Simulation summary

RaMnTeO6 [P312], neutral Mn interstitial, 27-atom cell, from the pure elements; HSE06 hybrid DFT (remark: doubtful: it includes the strain energy of another functional's geometry); defect formation enthalpy ΔHf -0.4 eV